Computed values

IrAl3(10-10) (space group P63/mmc), Na3As-type structure, 18.5 Å slab, relaxed in the 1×1 cell, a cut that shares one atomic plane's atoms between the two sides, with Al outermost on both sides, for the Al atom 2.37 Å below the outermost atom
functional: DFT-r2SCAN
out-of-plane displacement Δz from the bulk site (positive outward): 0.03 Å
in-plane displacement from the bulk position: 0.01 Å
Bader charge: 1.86 e
shortest Al-Ir interatomic distance: 2.543 Å

TiN (space group Fm-3m), kink in a step parallel to the [010] direction on the (100) facet, unreconstructed, from the vicinal (13 -1 3) surface with kinks 6.3 Å apart and terraces 9.1 Å wide, the sort of kink that has 0.5 more N atoms than the crystal and its terraces would have, for the Ti atom with 4 neighbours within 2.53 Å
functional: DFT-PBEsol
outward relaxation perpendicular to the vicinal surface relative to the bulk-terminated position: -0.14 Å
average bond length change relative to bulk: -6.6 %
centre of the occupied d band (εd − EF): -3.54 eV

LiNbO3(10-10) (space group R3c), LiNbO3-type structure, 13.3 Å slab, relaxed in the 1×1 cell, cut between atomic planes 1.13 Å apart, with O outermost on both sides, on one of the slab's two faces, for the O atom 0.90 Å below the outermost atom
functional: DFT-r2SCAN
remark: a lower magnetic state may have been missed; a lower structure may be missing; may depend on the slab's thickness
out-of-plane displacement Δz from the bulk site (positive outward): 0.01 Å
in-plane displacement from the bulk position: 0.24 Å
Bader charge: -1.06 e
shortest O-Nb interatomic distance: 1.751 Å

Al (space group Fm-3m), single B-step kink (close-packed step, triangular microfacet) on (111), unreconstructed, from the vicinal (13 15 7) surface with kinks 9.9 Å apart and terraces 8.2 Å wide, for the Al atom with 10 neighbours within 3.41 Å
functional: DFT-PBEsol
outward relaxation perpendicular to the vicinal surface relative to the bulk-terminated position: 0.18 Å
average bond length change relative to bulk: 0.9 %

W (space group Im-3m), kink in a step parallel to the [1-11] direction on the (110) facet, unreconstructed, from the vicinal (17 14 -5) surface with kinks 11.8 Å apart and terraces 9.2 Å wide, for the W atom with 13 neighbours within 3.28 Å
functional: DFT-PBEsol
outward relaxation perpendicular to the vicinal surface relative to the bulk-terminated position: 0.08 Å
average bond length change relative to bulk: -0.3 %
centre of the occupied d band (εd − EF): -2.78 eV

HfSi2(110) (space group Cmcm), C49 structure, axes c < a < b, 17.7 Å slab, relaxed in the 1×1 cell, cut between atomic planes 0.70 Å apart, with Si outermost on both sides, on one of the slab's two faces, for the Hf atom 0.53 Å below the outermost atom
functional: DFT-r2SCAN
remark: r2SCAN probably overstates the clean faces' magnetism; may depend on the slab's thickness; the slab may have begun to change phase, so it may depend on the thickness
out-of-plane displacement Δz from the bulk site (positive outward): -0.10 Å
in-plane displacement from the bulk position: 0.05 Å
Bader charge: 1.19 e
shortest Hf-Si interatomic distance: 2.614 Å
atomic moment μat: 0.27 Bohr magnetons

Ti2AlC(10-10) (space group P63/mmc), MAX-phase structure, 15.9 Å slab, relaxed in the 1×1 cell, a corrugated cut whose sides interlock by 0.88 Å, with Al outermost on both sides, for the Ti atom 0.60 Å below the outermost atom
functional: DFT-r2SCAN
remark: r2SCAN probably overstates the clean faces' magnetism
out-of-plane displacement Δz from the bulk site (positive outward): -0.13 Å
in-plane displacement from the bulk position: 0.00 Å
Bader charge: 1.29 e
shortest Ti-C interatomic distance: 2.063 Å

BP(100) (space group F-43m), 18.1 Å slab, relaxed in the 1×1 cell, cut between atomic planes 1.13 Å apart, with P outermost on one side and B on the other, on the side cut with P outermost, for the outermost P atom
functional: DFT-r2SCAN
remark: may depend on the slab's thickness
out-of-plane displacement Δz from the bulk site (positive outward): -0.02 Å
in-plane displacement from the bulk position: 0.00 Å
Bader charge: -0.28 e
shortest P-B interatomic distance: 1.958 Å

Co (space group Fm-3m), {100}-microfaceted close-packed step (A step) on the (111) surface, unreconstructed, one layer high, from the vicinal (112) surface with terraces 5.7 Å wide, for the Co atom with 9 neighbours within 2.94 Å
functional: DFT-PBEsol
outward relaxation perpendicular to the vicinal surface relative to the bulk-terminated position: -0.06 Å
average bond length change relative to bulk: -1.2 %
centre of the occupied d band (εd − EF): -2.11 eV
atomic moment μat: 1.70 Bohr magnetons

TiO2(111) (space group P42/mnm), rutile-type structure, 15.3 Å slab, relaxed in the 1×1 cell, a corrugated cut whose sides interlock by 0.24 Å, with O outermost on both sides, on one of the slab's two faces, for the outermost O atom
functional: DFT-r2SCAN
remark: may depend on the slab's thickness; the clean faces are a reconstruction, which may need heat to form
perpendicular relaxation δz with respect to the bulk site (positive outwards, minimum of 2 distinct values): 0.11 Å
surface-normal relaxation from the bulk site, positive outward, greater of 2 distinct values: 0.18 Å
in-plane displacement from the bulk position, smallest of 2 distinct values: 0.15 Å
lateral relaxation from the bulk lattice site (higher of 2 distinct values): 0.72 Å
q_Bader (lower of 2 distinct values): -1.09 e
Bader atomic charge (maximum of 2 unique values): -0.84 e

NiSi2(100) (space group Fm-3m), fluorite-type structure, 16.2 Å slab, relaxed in the 1×1 cell, cut between atomic planes 1.35 Å apart, with Si outermost on one side and Ni on the other, on the side cut with Si outermost, for the outermost Si atom
functional: DFT-r2SCAN
out-of-plane displacement Δz from the bulk site (positive outward): 0.03 Å
in-plane displacement from the bulk position: 0.00 Å
Bader charge: 0.16 e
shortest Si-Ni interatomic distance: 2.429 Å

TaN (space group P-62m), (11-20) surface, ε-phase structure, 15.6 Å slab, relaxed in the 1×1 cell, cut between atomic planes 1.58 Å apart, with N outermost on one side and Ta on the other, on the side cut with N outermost, for the Ta atom 0.65 Å below the outermost atom
functional: DFT-r2SCAN
remark: may depend on the slab's thickness; r2SCAN probably overstates the clean faces' magnetism; the clean faces are a reconstruction, which may need heat to form
out-of-plane displacement Δz from the bulk site (positive outward): -0.02 Å
in-plane displacement from the bulk position: 0.04 Å
Bader charge: 2.19 e
shortest Ta-N interatomic distance: 2.173 Å

BaTiO3(110) (space group P4mm), tetragonal perovskite structure, 16.8 Å slab, relaxed in the 1×1 cell, a cut that shares one atomic plane's atoms between the two sides, with O outermost on both sides, for the O atom 1.19 Å below the outermost atom
functional: DFT-r2SCAN
remark: in r2SCAN the structure is unstable, or nearly so, even before it's strained; may depend on the slab's thickness
out-of-plane displacement Δz from the bulk site (positive outward): -0.04 Å
in-plane displacement from the bulk position: 0.16 Å
Bader charge: -1.32 e
shortest O-Ti interatomic distance: 1.896 Å

VAl3(101) (space group I4/mmm), D022 structure, 17.0 Å slab, relaxed in the 1×1 cell, cut between atomic planes 0.85 Å apart, with Al outermost on both sides, on one of the slab's two faces, for the outermost Al atom
functional: DFT-r2SCAN
remark: r2SCAN probably overstates the clean faces' magnetism
perpendicular relaxation δz with respect to the bulk site (positive outwards, minimum of 2 distinct values): -0.09 Å
surface-normal relaxation from the bulk site, positive outward, greater of 2 distinct values: 0.12 Å
in-plane displacement from the bulk position, smallest of 2 distinct values: 0.05 Å
lateral relaxation from the bulk lattice site (higher of 2 distinct values): 0.08 Å
q_Bader (lower of 2 distinct values): -0.07 e
Bader atomic charge (maximum of 2 unique values): 0.00 e

PdSi (space group Pnma), (100) surface, MnP-type structure, axes b < a < c, 16.7 Å slab, relaxed in the 1×1 cell, a corrugated cut whose sides interlock by 0.03 Å, with Pd outermost on both sides, for the Pd atom 2.04 Å below the outermost atom
functional: DFT-r2SCAN
out-of-plane displacement Δz from the bulk site (positive outward): -0.12 Å
in-plane displacement from the bulk position: 0.06 Å
Bader charge: -0.62 e
shortest Pd-Si interatomic distance: 2.487 Å

CoSi2(211) (space group Fm-3m), fluorite-type structure, 16.3 Å slab, relaxed in the 1×1 cell, cut between atomic planes 1.08 Å apart, with Co and Si outermost on both sides, for the outermost Si atom
functional: DFT-r2SCAN
out-of-plane displacement Δz from the bulk site (positive outward): -0.22 Å
in-plane displacement from the bulk position: 1.90 Å
Bader charge: 0.22 e
nearest-neighbour Si-Si distance: 2.306 Å

WSi2(111) (space group I4/mmm), C11b structure, 16.3 Å slab, relaxed in the 1×1 cell, cut between atomic planes 0.37 Å apart, with Si outermost on both sides, for the W atom 1.80 Å below the outermost atom
functional: DFT-r2SCAN
out-of-plane displacement Δz from the bulk site (positive outward): -0.15 Å
in-plane displacement from the bulk position: 0.05 Å
Bader charge: 0.08 e
shortest W-Si interatomic distance: 2.482 Å

ZrAl3(001) (space group I4/mmm), D023 structure, 17.2 Å slab, relaxed in the 1×1 cell, cut between atomic planes 2.14 Å apart, with 1 Al per cell outermost on one side and 2 Al per cell on the other, on the side cut with 1 Al per cell outermost, for the outermost Al atom
functional: DFT-r2SCAN
remark: r2SCAN probably overstates the clean faces' magnetism
out-of-plane displacement Δz from the bulk site (positive outward): -0.10 Å
in-plane displacement from the bulk position: 0.00 Å
Bader charge: -0.46 e
shortest Al-Zr interatomic distance: 2.829 Å
atomic moment μat: 0.00 Bohr magnetons